Computed values

PBE gives In3GaN4 (space group Cm, No. 8) ((001) biaxial strain ε = +1.2% (a {10-11} plane of the underlying hexagonal structure)) a lattice parameter a of 12.81 Å, a lattice constant b of 3.526 Å and a unit-cell parameter c of 6.024 Å.
WC gives the SnSi3(11-20) surface (space group R3m, No. 160) (d_slab = 8.1 Å, hydrogen termination) a calculated VBM–CBM gap of 1.10 eV.
PBEsol gives In on the Nb site in HfNbO4 (space group P-4m2, No. 115) (1 of 4 replaced) a density of states within about 0.4 eV of the Fermi energy of 0.228 states/eV per atom.
HSE06 gives a slab cut parallel to the (001) plane of silver chloride (t ≈ 11 Å, outermost Ag atoms replaced with Cu) a calculated smallest direct gap of 2.905 eV.